First-principles data

formula  system  method  remark  chain tilt with respect to the substrate normal [deg]
bare W(110) substrate  ordered monolayer of the carboxylic acid C9H18O2 (R-COOH → RCOO* + ½ H2, R = octyl), 4.72 molecules per square nanometre, with 1 in the computational cell  rev-vdW-DF2  this kind of calculation missed its lab check; such tilts were far too large  35
unmodified HfO₂(001) in the monoclinic phase  ordered monolayer of the phosphonic acid C8H19O3P (R-PO(OH)2 → RPO3H* + H*, R = octyl, H* on a surface anion), 3.79 molecules per square nanometre, with 1 in the computational cell  rev-vdW-DF2  this kind of calculation missed its lab check; such tilts were far too large  49
bare Mo(110) substrate  ordered monolayer of the carboxylic acid C5H10O2 (R-COOH → RCOO* + ½ H2, R = butyl), 4.77 molecules per square nanometre, with 1 in the computational cell  rev-vdW-DF2  this kind of calculation missed its lab check; such tilts were far too large; a carboxylate has bent over, and binds through its carbon too  45
bare Cu(111) substrate  ordered monolayer of the alcohol C8H18O (R-OH → RO* + ½ H2, R = octyl), 4.55 molecules per square nanometre, with 1 in the computational cell  rev-vdW-DF2  this kind of calculation missed its lab check; such tilts were far too large  39
adsorbate-free Cu₂O(111)  ordered monolayer of the thiol C11H24OS (R-SH → RS* + H*, R = 11-hydroxyundecyl, H* on a surface anion), 3.23 molecules per square nanometre, with 1 in the computational cell  rev-vdW-DF2  this kind of calculation missed its lab check; such tilts were far too large; a non-stoichiometric surface may be more stable; includes a rearrangement of the surface  52
alpha-phase Al₂O₃ with a clean exposed (0001) plane  ordered monolayer of the phosphonic acid C12H11O3P (R-PO(OH)2 → RPO3H* + H*, R = biphenyl-4-yl, H* on a surface anion), 2.56 molecules per square nanometre, with 1 in the computational cell  rev-vdW-DF2  this kind of calculation missed its lab check; such tilts were far too large; protons moved, so the layer isn't quite the equation's product; includes a rearrangement of the surface  15
bare Ru(0001) substrate  ordered monolayer of the carboxylic acid C12H24O3 (R-COOH → RCOO* + ½ H2, R = 11-hydroxyundecyl), 5.29 molecules per square nanometre, with 1 in the computational cell  rev-vdW-DF2  this kind of calculation missed its lab check; such tilts were far too large  10
bare Co(0001)  ordered monolayer of the alcohol C4H10O (R-OH → RO* + ½ H2, R = butyl), 4.76 molecules per nm², 1 per cell  rev-vdW-DF2  this kind of calculation missed its lab check; such tilts were far too large  43
anatase-type TiO₂ with a clean exposed (101) plane  ordered monolayer of the amine C12H27N (R-NH2 → RNH2*, R = dodecyl), 2.58 molecules per square nanometre, with 1 in the computational cell  rev-vdW-DF2  this kind of calculation missed its lab check; such tilts were far too large  63
(101)-oriented α-cristobalite SiO₂ with 4.9 × 10¹⁴ single ≡Si-OH groups per cm²  ordered monolayer of the silanetriol C12H25F3O3Si (O-H* + R-Si(OH)3 → O-Si(OH)2R* + H2O, R = 12,12,12-trifluorododecyl), 2.45 molecules per square nanometre, with 1 in the computational cell  rev-vdW-DF2  this kind of calculation missed its lab check; such tilts were far too large; the silanes aren't cross-linked  61